TiN (100), bare, MoCl5 adsorbed, cell footprint 1.16 nm², gas pressure set to 10 Pa / transition-state theory on rev-vdW-DF2//r2SCAN+rVV10 (remark: not checked against measurements) / log10 θ$_{mol}$,eq (fractional, non-reactive) at 250 °C: 0.0
clean (110) facet of W, MoCl5 adsorbed on a full inhibitor layer of methanesulfonic acid (bound by MeSO3H → CH3SO3* + ½ H2; 6.1 per nm²), less one molecule per cell,, cell footprint 1.48 nm², gas pressure set to 10 Pa / transition-state theory on r2SCAN+rVV10 (remark: not checked against measurements; with estimated vibrations) / log10 θ$_{mol}$,eq (fractional, non-reactive) at 400 °C: 0.0
clean C54-TiSi$_2$(001), MoO2Cl2 adsorbed on a full inhibitor layer of 3-hexyne (bound by hexyne → C6H9* + H*; 2.6 per nm²), cell footprint 1.57 nm², gas pressure set to 10 Pa / transition-state theory on r2SCAN+rVV10 (remark: not checked against measurements; the slab has a lower form; with estimated vibrations) / log10 θ$_{mol}$,eq (fractional, non-reactive) at 400 °C: 0.0
amorphous Si$_3$N$_4$ with 4.3×10¹⁴ cm⁻² NH$_2$ and 4.3×10¹⁴ cm⁻² NH, tetrakis(dimethylamido)hafnium adsorbed on a full inhibitor layer of HCOOH (bound by HCOOH + NH2* → CHO2* + NH3; 4.3 per nm²), less one molecule per cell,, cell footprint 1.16 nm², gas pressure set to 10 Pa / transition-state theory on r2SCAN+rVV10 (remark: not checked against measurements; one patch of a glass that a learned potential made; the slab has a lower form; with estimated vibrations) / log10 θ$_{mol}$,eq (fractional, non-reactive) at 250 °C: -8.3
amorphous HfO$_2$ film surface with an areal OH density of 6.7/nm², tetrakis(tert-butoxo)hafnium adsorbed, cell footprint 2.39 nm², gas pressure set to 10 Pa / transition-state theory on ωB97M-V//r2SCAN+rVV10 (remark: not checked against measurements; one patch of a glass that a learned potential made) / log10 θ$_{mol}$,eq (fractional, non-reactive) at 250 °C: 0.0
methylated a-SiO$_2$ (SiOCH model) with 2.8 Si-CH$_3$ and 1.4 OH per nm², (2,4-dimethylpentadienyl)(ethylcyclopentadienyl)ruthenium adsorbed, cell footprint 1.45 nm², gas pressure set to 10 Pa / transition-state theory on rev-vdW-DF2//r2SCAN+rVV10 (remark: not checked against measurements; one patch of a glass that a learned potential made; the slab may have a lower form) / log10 θ$_{mol}$,eq (fractional, non-reactive) at 250 °C: -7.3
amorphous TiO2 with 4.1 OH per nm², carrying the product of Mo(CO)6 → Mo(CO)5* + CO, H2 adsorbed, 1.46 nm² cell, gas at 10 Pa / transition-state theory on HSE06-D3(BJ)//r2SCAN+rVV10 (remark: not checked against measurements; one patch of a glass that a learned potential made) / log10 θ$_{mol}$,eq (fractional, non-reactive) at 250 °C: -7.2
amorphous Al$_2$O$_3$ film surface with an areal OH density of 7.2/nm², Mo(CO)6 adsorbed on a full inhibitor layer of butylamine (bound by BuNH2 + OH* → C4H10N* + H2O; 3.6 per nm²), less one molecule per cell,, cell footprint 1.11 nm², gas pressure set to 10 Pa / transition-state theory on HSE06-D3(BJ)//r2SCAN+rVV10 (remark: not checked against measurements; one patch of a glass that a learned potential made; the slab has a lower form; with estimated vibrations) / log10 θ$_{mol}$,eq (fractional, non-reactive) at 250 °C: -6.6
amorphous MoO3 with 4.1 OH per nm² (a model of molybdenum's native oxide), MoCl5 adsorbed on a full inhibitor layer of 3-hexyne (bound by hexyne + H* → C6H11*; 2.7 per nm²), less one molecule per cell,, 1.46 nm² cell, gas at 10 Pa / transition-state theory on r2SCAN+rVV10 (remark: not checked against measurements; one patch of a glass that a learned potential made; with estimated vibrations) / log10 θ$_{mol}$,eq (fractional, non-reactive) at 400 °C: -8.5
clean (110) facet of Mo, MoO2Cl2 adsorbed on a full inhibitor layer of hexamethyldisilazane (bound by SiMe3(NHSiMe3) → SiC3H10N* + SiC3H9*; 1.3 per nm²), cell footprint 1.54 nm², gas pressure set to 10 Pa / transition-state theory on optB88-vdW//r2SCAN+rVV10 (remark: not checked against measurements; the adsorbed precursor is ionized, so this holds only at about one per cell; with estimated vibrations) / log10 θ$_{mol}$,eq (fractional, non-reactive) at 400 °C: -8.4
Cu$_2$O(100) with a bridging OH density of 5.6 nm⁻², as a model of the native oxide on Cu, (benzene)(1,3-cyclohexadiene)ruthenium adsorbed, cell footprint 1.43 nm², gas pressure set to 10 Pa / transition-state theory on optB88-vdW//r2SCAN+rVV10 (remark: not checked against measurements) / log10 θ$_{mol}$,eq (fractional, non-reactive) at 250 °C: -5.0
bare Cu(111), bis(ethylcyclopentadienyl)ruthenium adsorbed on a full inhibitor layer of 1-hexyne (bound by BuCCH → C6H9* + ½ H2; 6.1 per nm²), less one molecule per cell,, 1.48 nm² cell, gas at 10 Pa / transition-state theory on r2SCAN+rVV10 (remark: not checked against measurements; with estimated vibrations) / log10 θ$_{mol}$,eq (fractional, non-reactive) at 250 °C: -8.1
clean (111) facet of Pt, MoCl5 adsorbed on a full inhibitor layer of 3-hexyne (bound by hexyne → C6H9* + ½ H2; 3.0 per nm²), cell footprint 1.67 nm², gas pressure set to 10 Pa / transition-state theory on optB88-vdW//r2SCAN+rVV10 (remark: not checked against measurements; each molecule is taken to wait as the bound ion; the adsorbed precursor is ionized, so this holds only at about one per cell; with estimated vibrations) / log10 θ$_{mol}$,eq (fractional, non-reactive) at 400 °C: -1.4
clean (0001) facet of Ru, HfCl4 adsorbed on a full inhibitor layer of butylphosphonic acid (bound by BuPO3H2 → PC4H10O3* + ½ H2; 5.7 per nm²), cell footprint 1.57 nm², gas pressure set to 10 Pa / transition-state theory on r2SCAN+rVV10 (remark: not checked against measurements; the reference layer relaxed to a lower form; with estimated vibrations) / log10 θ$_{mol}$,eq (fractional, non-reactive) at 250 °C: -8.3